First-principles data

Q: What does rev-vdW-DF2 give for Rh(CH3CH(CH2)CH3)F adsorbed on Al/Rh-terminated RhAl(110)?
A: The Rh–F bond distance in the adsorbate is 2.17 Å.